DFT results

Y2Ir3CuGe4 [P-4m2] by DFT-r2SCAN -> mean Bader basin volume (Y) 15.3 Å³, mean Bader basin volume (Ir) 23.4 Å³, mean Bader basin volume (Cu) 14.0 Å³, mean Bader basin volume (Ge) 15.5 Å³